Computed values

| crystal | system | functional | remark | segregation energy from the fifth atomic plane to the topmost plane (negative means favourable) [eV] | segregation energy from the fifth to the second atomic layer (negative if favourable) [eV] | segregation energy from the fifth to the third atomic layer (negative if favorable) [eV] | energy change on moving the substituent from the fifth atomic layer to the fourth (negative if favourable) [eV] |
|---|---|---|---|---|---|---|---|
| H-covered diamond(110) | neutral Si atom on C's site, 1.07 nm² cell | RPBE//r²SCAN+rVV10 | r2SCAN+rVV10 missed its lab check | -1.98 | -0.78 | -0.19 | -0.04 |